Simulation summary

## (11-20)-oriented Al2NP surface (P3m1, trigonal), d_slab = 6.9 Å
DFT-LDA results
calculated minimum direct band gap: 1.506 eV

## ordered InSe0.5S0.5 (R3m, rhombohedral)
PBE+D3(BJ) results
electron effective mass m*: 0.10 m0

## (110)-oriented β-tin surface, d_slab = 4.1 Å
DFT (PBEsol) results
work function Φ: 4.45 eV
experiment: Sn (β (white), I41/amd): work function = 4.42 eV (photoelectric)

## Sb2AsS2 (C2/m), neutral Sb vacancy (5-fold site), 30-atom cell
PBE+D3(BJ) results
DOS within ~0.4 eV of E_F: 0.337 states/eV per atom

## PbCdSeTe (R3m, rhombohedral)
DFT (PBE) results
formation energy: -0.42 eV atom⁻¹

## ordered GeS0.5Se0.5, 2D sheet
DFT (PBE) results
CBM depth below vacuum: 3.36 eV

## K2BiPb3 (R-3m, rhombohedral)
DFT-LDA results
calculated energy band gap: 0.00 eV

## NaHF2 (I4/mcm)
SCAN results
calculated largest eigenvalue gap in the neighborhood of the Fermi level: 7.737 eV
calculated highest occupied to lowest unoccupied eigenvalue gap: 7.737 eV

## ordered In0.4Ga0.6P (Cm, monoclinic), lead-for-gallium substitution (PbGa) (site 3 of 3), 16.7% Pb-doped
mBJ results
calculated largest eigenvalue gap in the neighborhood of the Fermi level: 0.984 eV
calculated highest occupied to lowest unoccupied eigenvalue gap: 0.000 eV
experiment: In0.4Ga0.6P (alloy, F-43m): band gap = 1.85 eV (approximate, 30-35 nm film made by In ion implantation into GaP(111) and annealing)

## SnGeSi (Imm2, orthorhombic)
DFT (PBEsol) results
unit-cell parameter a: 4.110 Å
length of lattice vector b: 12.49 Å
c: 5.887 Å
density: 4.824 g/cc
avg. NN distance r_NN: 2.474 Å
closest contact distance among atoms other than hydrogen: 2.404 Å

## TiW7 (P2/m, monoclinic), neutral titanium antisite on the tungsten site (TiW) (site 2 of 4), supercell of 32 atoms, under titanium-rich conditions
r2SCAN meta-GGA results
remark: doubtful: it includes the strain energy of another functional's geometry
E_form: 0.01 eV

## ordered In0.25Ga0.75Se0.5S0.5 (P3m1, trigonal)
PBE+D3 results
remark: doubtful: it includes the strain energy of another functional's geometry
formation energy: -0.61 eV atom⁻¹

## (010)-oriented CaBAs surface (C2/m, monoclinic), d_slab = 5.3 Å
DFT (PBEsol) results
remark: doubtful: the cells may differ in a second way, such as a distortion that only some of them made, so their differences needn't come from the stated change
specific surface energy: 0.08 J m⁻²

## Ru2Pt2NiAl5 (P4mm, tetragonal)
DFT (PBE) results
DOS within ~0.2 eV of E_F: 0.393 states/eV per atom
G_H: 81.62 GPa
E_VRH: 213.6 GPa
C11: 256.4 GPa
C12: 164.2 GPa
C13: 130.3 GPa

## Al2TeSe, sheet
DFT (PBEsol) results
unit-cell parameter a: 3.893 Å
avg. NN distance r_NN: 2.550 Å
thickness between the outermost atoms: 5.032 Å
average nearest-neighbor distance around Al (CN = 4): 2.566 Å

## CdI2-type nickel ditelluride, neutral nickel antisite on the tellurium site (NiTe), 27-atom supercell
PW91 results
DOS within ~0.4 eV of E_F: 0.649 states/eV per atom